PBEsol predicts that cadmium at the gallium position (Cd_Ga) (5-fold site) in La2Au4ZnGa3 (space group P-4m2) (1 out of 12) has a density of states within about 0.4 eV of the Fermi level of 0.563 states/eV per atom.